First-principles data

## amorphous InGaZnO4 of low density (5.24 g/cm³), Zn atom (bonded to 4 O; 3.32 Å from the defect) at an O vacancy (charge +2; the missing O was bonded to 1 Ga and 2 Zn; nearest metals Zn at 2.1 Å, Zn at 3.1 Å, Zn at 3.3 Å, Zn at 3.4 Å and In at 3.4 Å)
r2SCAN results
remark: such values missed their lab check; a learned potential made the glass; includes a lasting rearrangement of the glass; the sign means little, as η is near 1
quadrupole coupling C_Q of ⁶⁷Zn: -22.3 MHz
field-gradient asymmetry η: 0.94